Compound	System	Theory	Closest F···W contact, F of the molecule to W of the surface [angstrom]	Closest Mo···W contact, Mo of the molecule to W of the surface [angstrom]	Maximum Mo-F bond elongation upon adsorption [%]	net Bader charge of the adsorbed molecule [e]
clean W(110)	MoF6 adsorbed, lateral cell area: 1.13 nm²	r²SCAN+rVV10	2.05	3.19	15	-1.70